Calculated properties

Within LDA, HgCd₄Se₅ [I-4, #82] is found to have an energy of formation of -0.46 eV/atom. CuZnInO3 [P3m1] was studied in r2SCAN+D3(BJ), where its energy of formation equals -1.21 eV/atom. Fe₃Pd [Immm, #71] was studied in PBEsol, where its energy of formation equals 0.08 eV/atom. Within r2SCAN+D4, In₃PAs₂ [Immm, #71] is found to have an energy of formation of -0.14 eV/atom. Within PET-OMat-S (machine-learned potential), Hg₂Pb₃S₃Se₂ [Imm2, #44] is found to have an energy of formation of -0.31 eV/atom. Hg₂Pt₂Ga [Immm, #71] was studied in PBEsol, where its energy of formation equals -0.23 eV/atom. CoNi₂Zn [P4/mmm, #123] was studied in HSE06 (remark: doubtful: it includes the strain energy of another functional's geometry), where its energy of formation equals -0.11 eV/atom. Within MACE-MPA-0 (machine-learned potential), HgSnS₂ [Amm2, #38] (remark: doubtful: it includes the strain energy of another functional's geometry) is found to have an energy of formation of -0.14 eV/atom. Within PBEsol, BaSrSbI [R3m, #160] is found to have an energy of formation of -1.46 eV/atom. Within r²SCAN, La₂AuZnSi₂ [P-6m2, #187] is found to have an energy of formation of -0.83 eV/atom. Within MS1, MoPb2S4Se2 [P-3m1] (remark: doubtful: it includes the strain energy of another functional's geometry) is found to have an energy of formation of 0.03 eV/atom. Within r2SCAN+D3(BJ), In4Ga4Se7Te [P3m1] is found to have an energy of formation of -0.61 eV/atom. Sr₄CaTe₅ [R-3m, #166] was studied in PBEsol, where its energy of formation equals -1.71 eV/atom. Within HSE06, Nb6AgHg3 [Amm2] is found to have an energy of formation of 0.07 eV/atom. Within WC, Ga₂Al₄As₅P [P3m1, #156] is found to have an energy of formation of -0.42 eV/atom. Within r²SCAN, La₂RhIn₈ [P4/mmm, #123] is found to have an energy of formation of -0.59 eV/atom. Within optB88-vdW, TaMn2P2 [I4/mmm] (remark: doubtful: it includes the strain energy of another functional's geometry) is found to have an energy of formation of -0.39 eV/atom. Within r²SCAN, Ti₄CrFe₃ [P4/mmm, #123] is found to have an energy of formation of -0.11 eV/atom. Within r2SCAN-L, Zr₆CuBi₂ [P-62m, #189] is found to have an energy of formation of -0.30 eV/atom. Within HSE06, Au₃PdSn₃ [R-3, #148] is found to have an energy of formation of -0.14 eV/atom. Experimentally, PuF3 (hexagonal, P-3c1) has a formation enthalpy of -1552 kJ/mol. Within PBEsol, plutonium trifluoride (PuF₃) [P6₃/mmc, #194] is found to have an energy of formation of -3.68 eV/atom. Within r²SCAN, Cu₅Ge [C2/m, #12] is found to have an energy of formation of 0.01 eV/atom. Zn₂Hg₂SSe₃ [R3m, #160] was studied in PET-MAD-S 1.6 (machine-learned potential), where its energy of formation equals -0.54 eV/atom. Ca₂LiZn₃Al₄ [P-4m2, #115] was studied in r²SCAN, where its energy of formation equals -0.25 eV/atom.